First-principles data

| crystal | space group | theory | result |
|---|---|---|---|
| hexagonal CaRh₂Ga₃ | P6/mmm, no. 191 | DFT-r2SCAN | first-neighbor distance r(Rh–Ga) 2.54 angstrom; first-neighbor distance r(Ca–Rh) 2.98 angstrom |
| MoIr5 | Cmmm | DFT-r2SCAN | first-neighbor distance r(Mo–Ir) 2.67 angstrom; shortest Ir–Ir distance 2.68 angstrom |